DFT results

MnTcO3 [R-3], double counting: following, kelvin: 600
functional: PBEsol+DMFT at 600 K
share of the density of states projected onto magnetic ions at the poorer edge of that gap: 68 %

Fe3(PO4)2 [Pbca]
functional: r2SCAN+U
maximum local moment m_max: 3.48 μB
saturation magnetisation μ_0M_s: 0.00 T
energy of the lowest non-ferromagnetic order relative to the ferromagnetic state: -4 meV per magnetic atom

UO [R-3m]
functional: r2SCAN+U
rigidity modulus: 66.1 GPa
Young modulus: 170 GPa

BiAuSe2 [P-3m1]
functional: HSEsol
calculated smallest direct gap: 0.69 eV
crystal density: 9.76 g cm⁻³

LaRhP [P6_3/mmc]
functional: DFT-PBEsol
volume per atom: 20.0 Å³ per atom

KLiFeSe2 [I-4m2]
functional: DFT (r2SCAN)
maximum local moment m_max: 3.28 μB
saturation magnetisation μ_0M_s: 0.00 T
energy of the lowest non-ferromagnetic order relative to the ferromagnetic state: -122 meV per magnetic atom

ZrIr [Cmcm]
functional: DFT (r2SCAN)
net magnetic moment μ: 0.00 Bohr magnetons per atom

Ag2HfF6 [P-3m1]
functional: DFT-PBE
calculated energy band gap: 2.36 eV